DFT results

AuSn3Sr2 (space group Cm) / r²SCAN / absorption of a small sphere in water (400 to 700 nm): 14 μm²/μm³ / absorption of a small sphere in water (700 to 1350 nm): 5.2 μm²/μm³
AgBaInSr (space group Amm2) / r²SCAN / absorption of a small sphere in water (400 to 700 nm): 36 μm²/μm³ / absorption of a small sphere in water (700 to 1350 nm): 8.5 μm²/μm³